At the r2SCAN level, Sc₁₀Si₃Sb₃ [P-62m, #189] shows a Sb 5p orbital occupancy per atom of 3.9 and a Sb 5p-band center vs. EF (occupied states) of -3.59 eV.